At the r2SCAN level, the (110) face of AlMg$_{2}$AgS$_{4}$ in #31 shows an ionization potential of 6.2 eV. According to r2SCAN, the (10$\bar{1}$) face of Ru$_{2}$Bi$_{5}$O$_{12}$ in #12 has an ionization potential of 4.4 eV. At the r2SCAN level, the (201) surface of Ba2MnRuO6 in C2/m shows an ionization potential of 2.9 eV. According to r2SCAN, the (001) face of AgC$_{3}$ON$_{3}$ in #61 has an ionization potential of 5.9 eV. According to r2SCAN, the (010) face of WZn$_{2}$O$_{4}$ in #15 has an ionization potential of 6.1 eV. According to r2SCAN, the (01-18) surface of SrCa3O4 in R-3m has an ionization potential of 4.1 eV. According to r²SCAN+rVV10, the (10$\bar{1}$) face of BiTlP$_{2}$S$_{6}$ in #4 has an ionization potential of 6.2 eV. According to r2SCAN, the (100) surface of Ba4CaPdSi8B4O28 in Fmm2 has an ionization potential of 6.7 eV. At the r²SCAN+rVV10 level, the (0001) face of hexagonal Ge$_{2}$Sb$_{2}$Te$_{5}$ in #164 shows an ionization potential of 5.2 eV. According to r²SCAN+U+rVV10, the (010) surface of CrOF in Pmn21 has an ionization potential of 6.4 eV. At the r²SCAN+rVV10 level, the (001) surface of Tl9SmTe6 in I4/m (remark: 4f levels left out) shows an ionization potential of 4.5 eV. At the r2SCAN level, the (10$\bar{1}$) face of NbTiBi$_{3}$O$_{9}$ in #4 shows an ionization potential of 6.7 eV. At the r²SCAN+rVV10 level, the (0001) face of CuBiP$_{2}$S$_{6}$ in #148 shows an ionization potential of 6.3 eV. According to r²SCAN+U+rVV10, the (11-1) surface of LuWO4 in P2/c has an ionization potential of 5.1 eV. At the r2SCAN level, the (110) face of ScAuBa$_{2}$O$_{4}$ in #123 shows an ionization potential of 4.8 eV. At the r²SCAN+U+rVV10 level, the (110) face of Nb$_{2}$NiO$_{6}$ in #15 shows an ionization potential of 8.5 eV. According to r2SCAN, the (110) face of Al$_{2}$SiTe in #122 has an ionization potential of 5.1 eV. At the r2SCAN level, the (110) surface of SnGeO4 in P-421m shows an ionization potential of 7.8 eV. At the r²SCAN+U level, the (11$\bar{1}$) face of NiTeO$_{4}$ in #14 shows an ionization potential of 7.6 eV. According to r2SCAN, the (0001) face of Ta$_{2}$Ca$_{4}$O$_{9}$ in #165 has an ionization potential of 4.0 eV. At the r2SCAN level, the (110) face of SnPbO$_{3}$ in #87 shows an ionization potential of 5.4 eV. According to r²SCAN+rVV10, the (0001) surface of MgBr2 in P-3m1 has an ionization potential of 7.7 eV. According to r2SCAN, the (110) face of In$_{5}$La$_{3}$O$_{12}$ in #230 has an ionization potential of 5.5 eV. According to r²SCAN+rVV10, the (0001) face of rhombohedral Al$_{4}$C$_{3}$ has an ionization potential of 4.2 eV. According to r²SCAN+U, the (101) face of Mo$_{2}$Zn$_{3}$O$_{9}$ in #11 has an ionization potential of 6.9 eV. According to r2SCAN, the (110) surface of ZnSb2O4 in P42/mbc has an ionization potential of 6.3 eV. According to r2SCAN, the (111) face of antifluorite Na$_{2}$O has an ionization potential of 3.2 eV. At the r2SCAN level, the (0001) face of Zn$_{2}$SrSb$_{2}$ in #164 shows an ionization potential of 4.7 eV. According to r2SCAN, the (110) face of Ti$_{3}$CaSr$_{2}$O$_{9}$ in #123 has an ionization potential of 6.5 eV. At the r2SCAN level, the (112) face of tetragonal ReCsO$_{4}$ in #141 shows an ionization potential of 7.9 eV. At the r2SCAN level, the (010) face of orthorhombic As$_{2}$O$_{5}$ shows an ionization potential of 9.4 eV. At the r2SCAN level, the (001) face of LaP$_{5}$ in #11 shows an ionization potential of 3.6 eV.